Computed values

Compound, Symmetry, Case, Method, Result
AsCa, P-62m, "+1% uniaxial strain along [0001], other dimensions held", DFT-r2SCAN, strain-induced change in total energy 0.802 meV atom⁻¹; uniaxial stress (tension positive) 1.020 GPa
S2Se2SnZr, P-4, +1.6% biaxial strain in the (110) plane, DFT-r2SCAN, strain-induced change in total energy 1.194 meV atom⁻¹; half-trace of the in-plane stress tensor (compression negative) 0.420 GPa
Pd2PtYb, P4/mmm, -1.6% biaxial strain in the (001) plane, SevenNet-0 (machine-learned potential), strain-induced change in total energy 3.363 meV atom⁻¹; half-trace of the in-plane stress tensor (compression negative) -1.997 GPa
CdO2Zn, P3m1, "+1% uniaxial strain along [1-100], other dimensions held", MACE-MPA-0 (machine-learned potential), strain-induced change in total energy 0.637 meV atom⁻¹; uniaxial stress (tension positive) 1.376 GPa
MnMo7, P4/mmm, +0.8% biaxial strain in the (100) plane, SevenNet-l3i5 (machine-learned potential), strain-induced change in total energy 1.264 meV atom⁻¹; half-trace of the in-plane stress tensor (compression negative) 1.606 GPa
Al4As3Ga4Sb5, P3m1, -0.75% biaxial strain in the (11-20) plane, optPBE-vdW, strain-induced change in total energy 1.067 meV atom⁻¹; half-trace of the in-plane stress tensor (compression negative) -0.804 GPa
Co6NiPt, C2/m, +2.4% uniaxial strain along [100], EAM (force field), strain-induced change in total energy 2.397 meV atom⁻¹; uniaxial stress (tension positive) 2.837 GPa
Au2Nb3, I4/mmm, -0.5% biaxial strain in the (001) plane, PET-OMAD-S (machine-learned potential), strain-induced change in total energy 0.728 meV atom⁻¹; half-trace of the in-plane stress tensor (compression negative) -1.366 GPa
Ga2Al2NP3, P3m1, -1.5% uniaxial strain along [0001], MACE-MPA-0 (machine-learned potential), strain-induced change in total energy 2.180 meV atom⁻¹; uniaxial stress (tension positive) -2.536 GPa
Cu3Ga2Ni3, Pmmm, +1.5% biaxial strain in the (010) plane, PET-OMat-S (machine-learned potential), strain-induced change in total energy 3.006 meV atom⁻¹; half-trace of the in-plane stress tensor (compression negative) 2.622 GPa
C4H8N10O8, P-1, +0.8% biaxial strain in the (010) plane, r2SCAN+D3(BJ), strain-induced change in total energy 0.108 meV atom⁻¹; half-trace of the in-plane stress tensor (compression negative) 0.224 GPa
NbWMn4, P-3m1, +3% biaxial strain in the (0001) plane, DFT-r2SCAN, strain-induced change in total energy 31.19 meV atom⁻¹; half-trace of the in-plane stress tensor (compression negative) 13.06 GPa